Simulation summary

At the r2SCAN+rVV10 level, C14H20N2NiO8S2 (P-1) shows a magnetisation of 0.054 T.
According to r2SCAN+U, Y2NiPtO6 (P2_1/c) has a magnetisation of 0.20 T.
According to r2SCAN+U, K5PuF9 (Cmc2_1) has a magnetisation of 0.18 T.
According to r2SCAN+rVV10, Na3LaNp2Te6 (C2/m) has a magnetisation of 0.23 T.
At the r2SCAN level, YScIn (P6_3/mmc) shows a magnetisation of 0.13 T and a spin polarisation at Fermi level of 71 %.
At the r2SCAN level, Mn5C2 (C2/c) shows a magnetisation of 0.20 T and a spin polarisation at Fermi level of -13 %.
At the r2SCAN+U level, LuYCr2O8 (F222) shows a magnetisation of 0.15 T.
At the r2SCAN+U level, Cs3Sr2UO6 (C2/m) shows a magnetisation of 0.048 T.
At the r2SCAN level, Y8Ir (P-62m) shows a magnetisation of 0.084 T and a spin polarisation at Fermi level of 12 %.
According to r2SCAN+rVV10, C12H8CuN4O2 (P21) has a magnetisation of 0.041 T.
At the r2SCAN level, FePd2Cu (I4/mmm) shows a magnetisation of 0.85 T and a spin polarisation at Fermi level of -46 %.
According to r2SCAN, Zr4MnIr3 (I4/mmm) has a magnetisation of 0.25 T and a spin polarisation at Fermi level of -10 %.
At the r2SCAN level, Ta6NbCo6 (R-3m) shows a magnetisation of 0.076 T and a spin polarisation at Fermi level of -10 %.
At the r2SCAN level, Sr6MgZn2 (Immm) shows a magnetisation of 0.009 T and a spin polarisation at Fermi level of 5 %.
According to r2SCAN, Ba2CaPdO6 (Fm-3m) has a magnetisation of 0.16 T and a spin polarisation at Fermi level of -100 %.
At the r2SCAN level, Ti3Co (Pnma) shows a magnetisation of 0.067 T and a spin polarisation at Fermi level of 8 %.
At the r2SCAN level, Ba2RuNbO6 (Fm-3m) shows a magnetisation of 0.088 T and a spin polarisation at Fermi level of -100 %.
At the r2SCAN level, Sc5Si3 (I4/mcm) shows a magnetisation of 0.15 T and a spin polarisation at Fermi level of 31 %.
At the r2SCAN+U+rVV10 level, Cu2PtF6 (C2/c) shows a magnetisation of 0.18 T and a spin polarisation at Fermi level of -87 %.
At the r2SCAN level, YSc5Ga3 (P63/mcm) shows a magnetisation of 0.16 T and a spin polarisation at Fermi level of 71 %.
At the r2SCAN+rVV10 level, KLaPuCl6 (P-31c) shows a magnetisation of 0.24 T.
At the r2SCAN level, FePd2Ag (R3m) shows a magnetisation of 0.72 T and a spin polarisation at Fermi level of -52 %.
According to r2SCAN+U, Mn2FeF8 (I-42m) has a magnetisation of 0.38 T and a spin polarisation at Fermi level of 100 %.
At the r2SCAN+U level, Mg30CoTiO32 (P4/mmm) shows a magnetisation of 0.058 T.
According to r2SCAN+U, Tl3Mo10O30 (C2/m) has a magnetisation of 0.019 T.
According to r2SCAN+U, CdInPuBr6 (P-31c) has a magnetisation of 0.18 T.
According to r2SCAN+U, NiPtGeO6 (P-31c) has a magnetisation of 0.51 T and a spin polarisation at Fermi level of -100 %.
According to r2SCAN+U, Li2SrMnCl6 (R3) has a magnetisation of 0.25 T.
According to r2SCAN, NaEuIrH6 (F-43m) has a magnetisation of 0.82 T.
According to r2SCAN, Ti2MnCo3 (P6_3/mmc) has a magnetisation of 0.64 T and a spin polarisation at Fermi level of -48 %.
According to r2SCAN, ordered YTaGe0.5Si0.5 (P4mm) has a magnetisation of 0.12 T and a spin polarisation at Fermi level of 26 %.
According to r2SCAN, Li3NpTi2S6 (P-1) has a magnetisation of 0.32 T and a spin polarisation at Fermi level of 100 %.